When YbLaSe3 (No. 63) is calculated with r²SCAN+rVV10, the mass per unit volume is 6.81 g/cm^3, the energy relative to competing phases is 34 meV atom⁻¹, the E_coh is 5.05 eV per atom and the DOS at the Fermi level is 0.30 per eV per atom.

We ran r2SCAN on cubic perovskite STO and found that its formation energy is -3.45 eV per atom. Measurements on SrTiO3 (Pm-3m) find a formation enthalpy of -1680.7 kJ/mol, or -3.4839 eV/atom (298 K).

We ran r2SCAN on Co2Th5 (No. 15) and found that its volume per atom is 26.1 Å³/atom.

When AlSrSiN3 (No. 31) is calculated with r2SCAN, the ion-clamped dielectric constant (r²SCAN) is 4.61.

When Ruddlesden-Popper barium orthoplumbate is calculated with r2SCAN, the shear modulus μ is 48 GPa and the E is 123 GPa.

We ran DD-RSH-CAM with spin-orbit coupling on Sn2CaP2 (No. 194) and found that its computed energy band gap is 0.86 eV.

We ran r²SCAN+D4 on Bi10Te3 (R-3m) and found that its shear modulus μ is 17 GPa and its E is 43 GPa.

We ran r2SCAN on La4Sb3 (No. 220) and found that its B_0 is 57 GPa.

We ran r2SCAN on PbTiB2O6 (No. 148) and found that its volume per atom is 11.4 Å³/atom.

We ran r²SCAN+U+rVV10 on Sn5Ti5O14 (No. 1) and found that its magnetic moment is 0.00 μB/atom.

We ran r2SCAN on InCo16Si15 (No. 225) and found that its maximum local moment m_max is 0.96 μ_B, its μ_0M is 0.49 T, its magnitude of the spin polarisation P at the Fermi energy is 11 % and its energy change from FM to the most stable non-FM ordering is 59 meV per magnetic atom.

We ran r²SCAN+rVV10 on Ba3P2Se4O4 (No. 2) and found that its mass per unit volume is 4.84 g/cm^3, its energy relative to competing phases is 6 meV atom⁻¹ and its E_coh is 5.03 eV per atom.

We ran r2SCAN on CuIr2Sc3 (No. 65) and found that its volume per atom is 16.7 Å³/atom.

When a Ru3W(10-13) slab (No. 194) is calculated with r2SCAN, the E_vac − E_F is 4.47 eV.

We ran r2SCAN on the (100) surface of InSbO3 (Pna21) and found that its ionisation energy is 6.22 eV.

When VNi4Ge (C2/m) is calculated with r2SCAN, the mass per unit volume is 8.83 g/cm^3, the energy relative to competing phases is 38 meV atom⁻¹, the E_coh is 4.76 eV per atom and the DOS at the Fermi level is 0.61 per eV per atom.

We ran HSE06 on CuMg7(O2)8 (P-1) and found that its computed energy band gap is 3.34 eV.

We ran r²SCAN, against HSE06's band edges on a substitutional sulfur impurity at the chlorine site (S(Cl)) in La2NHCl2 (No. 72) and found that its donor energy level below the bottom of the conduction band is 2.31 eV, its defect acceptor level above the valence band edge is 1.71 eV and its depth of the deepest CTL from the closest band edge is 1.71 eV.

When a Ta11AuN12(10-10) slab (No. 155) is calculated with r2SCAN, the E_vac − E_F is 4.22 eV.

When Al2BiS4 (No. 126) is calculated with HSE06, the computed minimum direct energy gap is 3.46 eV and the computed band gap including spin-orbit coupling is 2.38 eV.

We ran r2SCAN on a dilute Be solute in HfTi4N6 (Cmcm) and found that its E_sol(Be_N) is 1.77 eV, its N-site substitutional solution enthalpy of Be at solute saturation is 3.80 eV and its volume change per Be atom substituting for N is 1.4 Å³.

When GaInZn3O6 (No. 160) is calculated with a fit to the RPA's screening (on r²SCAN's bands), the inverse screening radius is 1.42 Å⁻¹.

We ran r²SCAN+rVV10 on In5As3Se3 (No. 8) and found that its B_0 is 40 GPa.

When a neutral tellurium vacancy (V(Te)) in AlZnSbTe (No. 160) is calculated with r²SCANh, the change in net magnetic moment per vacancy is 0.00 μ_B.